r²SCAN run on NbTi2CN2 in I4mm, (100) face, 7.6 Å slab finished: theoretical E_g = 0.0 eV
HSE06 run on Au2NiSc3 in P-3m1, (10-10) face, 12.1 Å slab finished: theoretical E_g = 0.0 eV
HSE06 run on Zn4Zr5Sc in P4/mmm finished: theoretical E_g = 0.0 eV
LDA run on Ga8InZn6 in R-3, (0001) face, 9.4 Å slab finished: theoretical E_g = 0.0 eV
HSE06 run on Zr2RuZn in P4/mmm, (110) surface, 11.5 Å film finished: theoretical E_g = 0.0 eV
GW (G₀W₀@PBE) run on ordered Mg0.25Cd0.5Hg0.25Se in I-42m finished: theoretical E_g = 1.5 eV
r²SCAN run on ordered W0.625Mo0.375 in P4/mmm, (110) face, 11.1 Å slab finished: theoretical E_g = 0.0 eV
HSE06 run on Zn5Zr4Ca in P4/mmm finished: theoretical E_g = 0.0 eV
HSE06 run on AgLaCs2I6, thin (10-10)-oriented layer, with a thickness of about 7 Å finished: theoretical E_g = 3.5 eV
HSE06 run on La3Ag3In in P-1, (010) surface, 11.2 Å film finished: theoretical E_g = 0.0 eV
HSE06 run on TiRhPtZn in I-4m2, (100) surface, 10.0 Å film finished: theoretical E_g = 0.0 eV
r²SCAN+SOC run on La2AsBi in R-3m, (11-20) surface, 8.9 Å film (remark: doubtful: the gap is so narrow that the bands may be crossed or inverted) finished: theoretical E_g = 0.1 eV